DFT results

According to PET-OMat-S (machine-learned potential), TaTiSiGe (Pmm2) has a lowest zone-center optical phonon frequency (negative if imaginary) of 71.84 1/cm.
At the PBEsol level, GeSi3 (Pmn21) (-1.5% biaxial strain in the (010) plane) shows a lowest zone-center optical phonon frequency (negative if imaginary) of 90.95 1/cm.